Within DFT-r2SCAN, monoclinic Be₂Sn₂As₃P(111̄) (space group C2) (another cut) is found to have a surface energy γ of 0.9 J m⁻². Within DFT-r2SCAN, monoclinic Ba₄Sn₂Bi₅ (space group P2/m) is found to have a mean interband contribution to Im ε between 800 and 2500 nm of 24.0, an average C_abs/V of a small sphere in water (λ = 700–1350 nm) of 7.0 μm² per μm³ and an average C_abs/V of a small sphere in water (λ = 400–700 nm) of 17.1 μm² per μm³. AlS (space group R3m) was studied in r2SCAN+rVV10, where its volume equals 22 A^3/atom. orthorhombic gadolinium scandate (space group Pnma) was studied in Boltzmann equation in r2SCAN, where its off-diagonal share of κ_lat at 300 K with the r2SCAN meta-GGA equals 10.83 % and its mean fractional phonon linewidth ⟨Γ/ω⟩ at T = 300 K from r²SCAN equals 2.9 %. tetragonal Sr₃Nb₂O₇(103) (space group I4/mmm) was studied in DFT-r2SCAN, where its E_vac − EF equals 2.8 eV. Ca2AgCoN2 (space group Pmmm) was studied in Boltzmann equation in r2SCAN (remark: without scattering by spins), where its κL,max/κL,min at 300 K (r2SCAN, BTE) equals 7.54, its minimum over directions of the lattice thermal conductivity κl at 300 K from r2SCAN Boltzmann transport equals 1.96 W m-1 K-1 and its κl,avg (300 K, phonon BTE, r2SCAN) equals 7.16 W m-1 K-1. monoclinic MgBe₂Se₃ (space group Cc) was studied in DFT-r2SCAN, where its total magnetic moment per atom equals 0.0 μ_B/atom. orthorhombic Ni₂AlGe₃ (space group C222₁) was studied in DFT-PBEsol, where its B0 equals 133 GPa. cubic La₄N₃F (space group Pm3̄m) was studied in DFT-r2SCAN, where its rigidity modulus equals 67 GPa and its Young's modulus equals 169 GPa. beta-barium orthotitanate was studied in Boltzmann equation in r2SCAN, where its ratio of coherence conductivity κc to total lattice thermal conductivity κL at 300 K (BTE with the r2SCAN functional) equals 29.54 %, its maximum-to-minimum directional phonon thermal conductivity ratio at 300 K from the r²SCAN functional equals 1.49, its κ_lat along the lowest-conductivity axis (T = 300 K, r²SCAN) equals 1.03 W m-1 K-1, its mean fractional phonon linewidth ⟨Γ/ω⟩ at T = 300 K from r²SCAN equals 4.9 % and its κl,avg (300 K, phonon BTE, r2SCAN) equals 1.24 W m-1 K-1. skutterudite LaFe₄As₁₂ was studied in DFT-r2SCAN, where its largest atomic magnetic moment equals 0.37 μ_B, its μ0M equals 0.04 T, its Fermi-level spin polarization magnitude equals 97 % and its lowest energy among non-FM spin configurations, referenced to FM equals 4 meV per magnetic atom. As measured, it has a saturation moment per atom of 0.00353 μB (filled skutterudite). Within DFT-r2SCAN, cubic HfTi₃C₄ (space group Pm3̄m) is found to have a ρ_calc of 7.12 g/cc, a formation energy with respect to competing phases of 54 meV per atom, a cohesive energy of 7.31 eV per atom and a total density of states (TDOS) at EF of 0.11 per eV per atom. Within perturbation theory (r2SCAN), Ba5OS4 (space group I4) is found to have an ε∞ (AMSET input) of 4.3. Within DFT-r2SCAN, orthorhombic NbCoB₂(210) (space group Pnma) is found to have an E_vac − EF of 4.6 eV. triclinic Na₂Se₂O₇ (space group P1̄) (temperature: 300) was studied in Boltzmann equation in PET-MAD, on a structure that the potential relaxed and DFT didn't, where its relative coherence contribution to the lattice thermal conductivity at 300 K (BTE, machine-learned potential) equals 36.00 %, its Γ_4ph/Γ_total of heat-carrying modes (300 K, BTE, ML potential) equals 23.0 %, its phonon mean free path at 50% cumulative lattice thermal conductivity at 300 K (BTE, machine-learning potential) equals 4.9 nm, its lattice contribution to the a-axis thermal conductivity at 300 K (MLFF + BTE) equals 0.80 W m-1 K-1, its BTE-calculated LTC along the b axis at 300 K using a machine-learning force field (MLFF) equals 1.03 W m-1 K-1 and its lattice thermal conductivity κL in the c direction at 300 K from the phonon BTE with a machine learning interatomic potential equals 1.02 W m-1 K-1. monoclinic Dy₂Pd₂Ga (space group C2/c) was studied in anisotropic Eliashberg theory in r2SCAN, where its Tc within anisotropic Migdal-Eliashberg theory at the r2SCAN level equals 0.7 K. Within optB86b-vdW, InSiS3 (space group P-31m) is found to have a volume of 22 A^3/atom. Within DFT-r2SCAN, orthorhombic BaLu₂Te₄ (space group Pnma) is found to have a r2SCAN-calculated ε_inf of 7.55. Within DFT-r2SCAN, tetragonal TbB₂C₂ (space group P4/mbm) is found to have a minimum over directions of the phonon-limited resistivity ρ at 300 K (r2SCAN, with SOC correction if any) of 16.19 uOhm cm. Within DFT-r2SCAN, rhombohedral Na₂Sn(BO₃)₂ (space group R3̄) is found to have an enthalpy of formation of -2.3 eV per atom. Within r2SCAN+rVV10, monoclinic NiRh₂Se₄ (space group C2/m) is found to have a B0 of 82 GPa. rock-salt barium telluride (space group Fm3̄m) was studied in DFT-r2SCAN, where its total magnetic moment per atom equals 0.0 μ_B/atom. trigonal lead diselenide (space group P3̄m1) was studied in r2SCAN+rVV10, where its enthalpy of formation equals -0.2 eV per atom. Sc3AsTe2 (space group C2/c) was studied in DFT-r2SCAN, where its rigidity modulus equals 43 GPa and its Young's modulus equals 107 GPa. monoclinic Ti₃GeO₈ (space group P2/m) was studied in r2SCAN with the gap of HSE06, with independent particles, where its largest principal refractive index in the long-wavelength limit equals 2.44 and its effective single-oscillator energy equals 7.0 eV. Within DFT-r2SCAN, cubic VCo (space group Fd3̄m) is found to have a volume of 12 A^3/atom. tetragonal InGaN₂ (space group I4̄2d) was studied in the Wannier-Mott model (on r2SCAN's masses and permittivity) (remark: by the Wannier-Mott model), where its calculated exciton binding energy included in the optical gap equals 0.02 eV. Within DFT-r2SCAN, orthorhombic SrSi₂O₅ (space group Cmce) is found to have a splitting between the lowest and next conduction bands at the conduction band minimum of 0.81 eV, a minimum VB1–VB2 splitting over states near the VBM of 0.00 eV, a smallest principal effective mass of holes of 0.81 m_e, a highest hole effective mass in any crystal direction of 27.45 m_e, a depth of the highest opposite-spin valence state below the valence band maximum of 0.00 eV and an energy separation between the highest and second-highest valence bands at the VBM k-point of 0.04 eV. chalcopyrite zinc silicon phosphide (space group I4̄2d) was studied in an optimally tuned hybrid (PBE-based), where its tuned fraction of short-range exact exchange equals 23.5 % and its Wannier spread Ω of the orbital used for tuning equals 2.97 Å². Within r2SCAN+rVV10, monoclinic Zn₂Sn₂Sb₃As (space group C2) is found to have a phononic thermal conductivity κph parallel to the crystallographic a axis at 300 K from the BTE at the r2SCAN level of 11.04 W m-1 K-1, a BTE-calculated b-direction phonon thermal conductivity κph at 300 K in r2SCAN of 10.93 W m-1 K-1, a lattice thermal conductivity along the c axis at 300 K (BTE, r2SCAN) of 10.91 W m-1 K-1, a phonon mean free path at 50% cumulative lattice thermal conductivity at 300 K (BTE, r2SCAN) of 200.6 nm, an isotropic average of the lattice thermal conductivity tensor at 300 K without isotopic disorder (phonon Boltzmann equation, r2SCAN meta-GGA) of 11.15 W m-1 K-1 and a four-phonon scattering rate of heat-carrying phonons normalized to their total rate at 300 K (Boltzmann equation, r2SCAN functional) of 11.9 %. trigonal SrMg₂Sb₂ (space group P3̄m1) was studied in r2SCAN+rVV10, where its rigidity modulus equals 30 GPa and its Young's modulus equals 72 GPa. Within r2SCAN, Reuss's bound at 300 K, monoclinic BaBeSiO₄ (space group Cm) is found to have a r2SCAN Reuss-averaged bulk modulus at 300 K of 89.0 GPa.